DFT results

MnLiCsTe₂ [I4̄m2], under biaxial strain of -1.6% in the (001) plane | PBEsol (remark: not the ground state) | net spin moment 1.00 μB/atom
CaPbSO6 [P312] | r2SCAN | softest optical mode frequency at q = 0 (negative if unstable) 60.68 cm⁻¹ | orientationally averaged electronic relative permittivity εr,∞ 3.983 | directionally averaged long-wavelength refractive index 1.996 | linear birefringence (e-ray index minus o-ray index) -0.359
Ca2AgZn [P4/mmm] | PBEsol | incompressibility 40 GPa
KPN₂ [Fd3̄m] | r2SCAN | formation energy from the elements -0.67 eV per atom
Sc2GeS [P63/mmc] | PBEsol | softest optical mode frequency at q = 0 (negative if unstable) 83.31 cm⁻¹
Ga₂SiSe [I4̄2d] | PET-OMAD-S+D3(BJ) (machine-learned potential) | G_Hill 33.13 GPa | modulus of elasticity (Hill average) 84.87 GPa | elastic tensor component C11 92.71 GPa | elastic tensor component C12 51.60 GPa | elastic tensor component C13 48.57 GPa | elastic tensor component C33 98.11 GPa
Y2O3 [P63/mmc] | MS-PBEl | formation energy from the elements -3.50 eV per atom; vs experiment: Y2O3 (C): formation enthalpy -1905.3 kJ/mol, or -3.9494 eV/atom (298 K)
Pt₂Mn [Immm] | HSE06 (remark: not the ground state) | net spin moment 1.58 μB/atom
NiRuTiW [Pmmm] | PBEsol | softest optical mode frequency at q = 0 (negative if unstable) 122.5 cm⁻¹
MgZn5S3Se3 [P3m1] | OFR2 | formation energy from the elements -0.92 eV per atom
Al₄BP₅ [R3m] | r2SCAN | formation energy from the elements -0.52 eV per atom
Sn3Si11 [R3m] | PBEsol | formation energy from the elements 0.12 eV per atom